First-principles data

r2SCAN meta-GGA run on silicon, nitrogen–oxygen complex (N_{i}–O_{i}), charge +1 (remark: such values missed their lab check; one k-point can split like atoms by about 0.3 eV; the frozen core may make Si's shifts 10 to 20% too large) finished: mean Si 2p BE shift vs. defect-free bulk in the initial-state approximation (2 atoms 4.1 Å from the defect centre, higher-valued of 2 groups at this distance) = 0.23 eV, initial-state Si 2p core-level shift (CLS) in binding energy vs. pristine bulk, mean over 2 atoms 4.2 Å from the defect centre = 0.23 eV, initial-state Si 2p core-level binding-energy shift relative to the perfect crystal (single atom 4.7 Å from the defect center, lower value of the 2 inequivalent sites at that distance) = 0.38 eV, initial-state Si 2p core-level shift (CLS, binding-energy scale) from pristine bulk for one atom in the shell 4.7 Å from the defect center, higher in value of the shell's 2 site classes = 0.52 eV
ωB97M-V//ωB97X-D3(BJ) run on the gas-phase dissociative ionization e⁻ + CrO2(OH) → CrO(OH) + O⁺ + 2 e⁻ (remark: not checked against measurements; the double hybrid and the other functionals disagree) finished: thermochemical threshold Eth(0 K) = 18.16 eV
r2SCAN meta-GGA run on alpha-Al2O3 in R-3c, C on O's site, charge -2 (remark: such values missed their lab check, which had only other elements) finished: initial-state Al 2p core-level shift ΔEB with respect to the perfect crystal for the atom at 0.4 Å from the defect centre = -1.29 eV, initial-state Al 2p core-level shift ΔEB with respect to the perfect crystal for the atom at 2.3 Å from the defect centre = -1.49 eV, initial-state Al 2p core-level shift ΔEB with respect to the perfect crystal for the atom at 2.5 Å from the defect centre = -1.68 eV, initial-state Al 2p core-level shift ΔEB with respect to the perfect crystal for the atom at 2.6 Å from the defect centre = -1.50 eV, initial-state Al 2p core-level shift ΔEB with respect to the perfect crystal for the atom at 3.5 Å from the defect centre = -1.22 eV, initial-state Al 2p core-level shift ΔEB with respect to the perfect crystal for the atom at 3.9 Å from the defect centre = -1.38 eV
ωB97M-V//ωB97X-D3(BJ) run on gas-phase dissociation HfCp(NH2)3⁺ → Hf(NH2)3⁺ + Cp (remark: not checked against measurements) finished: dissociation energy at 0 K = 2.25 eV
rev-vdW-DF2//r2SCAN+rVV10 run on clean Mo(110) surface after uptake of 3.6 S atoms/nm², reaction H2S(g) → S(surface) + H2(g), 0.84 nm² cell (remark: r2SCAN+rVV10 missed its lab check) finished: mean reaction energy between zero coverage and this coverage = -3.12 eV
PBEsol ΔSCF on r2SCAN+rVV10 geometries run on clean MgO(100) slab, Cl atom (bonded to Ti, and to Mg of the surface; one of 4 alike) of intact adsorbed TiCl4, coverage 0.71 per nm² (remark: not checked against measurements; a bond of the surface opens) finished: Cl 2p3/2 core-level shift with respect to Ti-bound Cl in gaseous TiCl4 = -2.70 eV
B3LYP-D4/C-PCM run on third transition state in the aqueous cleavage of the Si-N bond of Si(NH2)2-NH in the ring Si(NH2)2NH(SiH2NH)2 (a cluster model of silicon nitride) by water (helped by H3PO4), 3 further explicit waters, etchant at 1 mol/L, associative path; at this point: H transfer finished: silicon–nitrogen separation along the bond to the leaving group = 1.805 Å, magnitude of the imaginary wavenumber = 761 1/cm
r2SCAN-D4//ωB97X-D3(BJ) run on gas-phase dissociative ionization e⁻ + Mo(tBu)Cl5 → Mo(tBu)Cl4 + Cl⁺ + 2 e⁻ (remark: not checked against measurements; the neutral has a lower form) finished: thermochemical threshold Eth(0 K) = 14.67 eV
r2SCAN with a full core hole run on amorphous indium-gallium oxide (3:1 In:Ga), O atom (neighbours Ga at 1.78 Å (which has 4 O), In at 2.06 Å (6 O), In at 2.08 Å (5 O)), defect-free, quenched sample 4, 1 eV broadening, energy scale calibrated to ZnO's measured peak (remark: not checked against measurements; a learned potential made the glass) finished: σ_peak (O K-edge absorption, 1st of 3 peaks) = 1.02 Mb, peak absorption cross section at the oxygen K edge (2nd peak out of 3) = 0.67 Mb, absolute height of the 3rd of 3 oxygen K-edge absorption peaks = 0.47 Mb
HSEsol run on rutile SnO2 in P42/mnm, In on Sn's site, in its lowest form at each charge (remark: not checked against measurements) finished: relaxation volume of the defect with charge -1, electron chemical potential at the VBM = 4.6 Å^3, relaxation volume (charge state -1, electron reservoir at the CBM) = -3.9 Å^3, sensitivity of the defect formation energy to biaxial tensile strain in the (001) plane, charge state -1, electron chemical potential at the VBM = -74 meV/%, strain sensitivity of the charged-state formation energy at the VBM, q = -1, uniaxial tensile stress along [100], signed per unit tensile strain = -15 meV/%
ωB97M-V/SMD//B3LYP-D4 run on the aqueous reaction NH3 + Si(OH)3(OSiF3) → SiF3(NH2) + Si(OH)4, undissociated molecules at 1 mol/L in pure water, no explicit solvent (remark: checked against only a few measurements) finished: free-energy change ΔG from reactants to products at 25 °C = 30.4 kJ/mol, Eel(products) − Eel(reactants) = 39.9 kJ/mol
r2SCAN meta-GGA run on gallium arsenide in #216, ordered alloy with C substituting for 1 of 8 As atoms, neutral Ga8As7C cell of symmetry F-43m, in tension along [111], other stresses relaxed (remark: on a k-mesh that may miss the band edges) finished: calculated bandgap between the highest occupied and lowest unoccupied states when strained 12.5% in tension (zero if the guest species contributes free carriers) = 0.00 eV, calculated bandgap between the highest occupied and lowest unoccupied states when strained 13.1% in tension (zero if the guest species contributes free carriers) = 0.00 eV, calculated bandgap between the highest occupied and lowest unoccupied states when strained 13.8% in tension (zero if the guest species contributes free carriers) = 0.00 eV, calculated bandgap between the highest occupied and lowest unoccupied states when strained 14.4% in tension (zero if the guest species contributes free carriers) = 0.00 eV, calculated bandgap between the highest occupied and lowest unoccupied states when strained 15% in tension (zero if the guest species contributes free carriers) = 0.00 eV
rev-vdW-DF2 run on reaction W(CO)6(g) + 2 SiH4(g) → WSi2(s) + 6 CO(g) + 4 H2(g) (remark: this method missed its lab check, putting depositions too far uphill) finished: E_elec(products) − E_elec(reactants) = 3.61 eV, free energy change of the reaction at 200 °C, 1 bar of each gas = -1.15 eV, free energy change of the reaction at 300 °C, 1 bar of each gas = -2.05 eV, free energy change of the reaction at 400 °C, 1 bar of each gas = -2.95 eV
HSE06 (partly with r2SCAN force constants) + T-matrix and Boltzmann transport run on cubic indium oxide, aluminum in an interstitial position, charge +3, no free-carrier scattering, 1e20 defects/cm³ (remark: the same calculation in r2SCAN missed its lab check on dopants that give free carriers; the defect's scattering is probably a little low) finished: average inverse relaxation time for phonon-defect scattering at 0.5 THz (force-constant change ΔK only) = 0.25 ns⁻¹, average inverse relaxation time for phonon-defect scattering at 1 THz (force-constant change ΔK only) = 5.6 ns⁻¹, average inverse relaxation time for phonon-defect scattering at 1.5 THz (force-constant change ΔK only) = 49 ns⁻¹, average inverse relaxation time for phonon-defect scattering at 2 THz (force-constant change ΔK only) = 110 ns⁻¹, average inverse relaxation time for phonon-defect scattering at 3 THz (force-constant change ΔK only) = 150 ns⁻¹, average inverse relaxation time for phonon-defect scattering at 4 THz (force-constant change ΔK only) = 150 ns⁻¹
PBE0-D3(BJ)//ωB97X-D3(BJ) run on gaseous ZrF(OH)2, name: fluorodihydroxozirconium (remark: not checked against measurements) finished: vertical ionization energy = 7.08 eV, AIE = 6.80 eV, electron affinity at the fixed neutral geometry = 0.30 eV, AEA = 0.41 eV, first VDE of the corresponding monoanion = 0.70 eV
ωB97X-D3(BJ) run on gaseous SF, name: sulfur monofluoride finished: zero-point vibrational energy = 0.054 eV, harmonic frequency ωe = 870 1/cm